CsP2PdRb [Cmcm], element: Rb | r²SCAN+rVV10, harmonic | root-mean-square displacement of Rb along one axis at 298 K by r2SCAN with dispersion forces 0.165 Å